Computed values

According to ωB97X-D3(BJ), the gas-phase protolysis In(CH3)I2 + HI → InI3 + CH4 has an activation entropy at 298 K and 1 bar (from separated reactants, singlet path) of -151.4 J/(mol K) and a zero-point contribution to the activation enthalpy (from separated reactants, singlet path) of -1.3 kJ/mol.
At the ωB97X-D3(BJ) level, gas-phase ligand exchange between TaH$_{2}$Cl$_{3}$ and SiH$_{4}$ to form TaH$_{3}$Cl$_{2}$ and SiH$_{3}$Cl shows an activation entropy at 298 K and 1 bar (from separated reactants, singlet path) of -144.3 J/(mol K) and a zero-point contribution to the activation enthalpy (from separated reactants, singlet path) of 7.8 kJ/mol.
According to ωB97X-D3(BJ), the silyl-transfer reaction RuCl4 + SiH2Cl2 → Ru(SiHCl2)Cl3 + HCl in the gas phase (remark: a ground state's spin is unsure) has an activation entropy at 298 K and 1 bar (from separated reactants, singlet path) of -167.4 J/(mol K) and a zero-point contribution to the activation enthalpy (from separated reactants, singlet path) of -1.6 kJ/mol.
According to ωB97X-D3(BJ), CpNiNO + CH$_{3}$OH → Ni(CH$_{3}$O)(NO) + CpH (gas phase) (remark: spin-contaminated) has an activation entropy at 298 K and 1 bar (from separated reactants, singlet path) of -135.2 J/(mol K) and a zero-point contribution to the activation enthalpy (from separated reactants, singlet path) of -11.7 kJ/mol.
According to ωB97X-D3(BJ), the gas-phase protolysis MoHCp(CO)3 + N2H4 → Mo(NH2NH)Cp(CO)3 + H2 has an activation entropy at 298 K and 1 bar (from separated reactants, singlet path) of -156.5 J/(mol K) and a zero-point contribution to the activation enthalpy (from separated reactants, singlet path) of -13.2 kJ/mol.
According to ωB97X-D3(BJ), the gas-phase protolysis MoH2Cp2 + (CH3)2NNH2 → MoH(CH3N(CH3)NH)Cp2 + H2 has an activation entropy at 298 K and 1 bar (from separated reactants, singlet path) of -181.2 J/(mol K) and a zero-point contribution to the activation enthalpy (from separated reactants, singlet path) of -7.1 kJ/mol.
According to ωB97X-D3(BJ), the reaction of Ta(CH$_{3}$)$_{3}$Cl$_{2}$ with HCOOH to form Ta(HCOO)(CH$_{3}$)$_{2}$Cl$_{2}$ and CH$_{4}$ in the gas phase has an activation entropy at 298 K and 1 bar (from separated reactants, singlet path) of -199.8 J/(mol K) and a zero-point contribution to the activation enthalpy (from separated reactants, singlet path) of 1.9 kJ/mol.
According to ωB97X-D3(BJ), the gas-phase protolysis TaH2Cp2(OH) + H2O → TaHCp2(OH)2 + H2 has an activation entropy at 298 K and 1 bar (from separated reactants, singlet path) of -147.1 J/(mol K) and a zero-point contribution to the activation enthalpy (from separated reactants, singlet path) of -2.8 kJ/mol.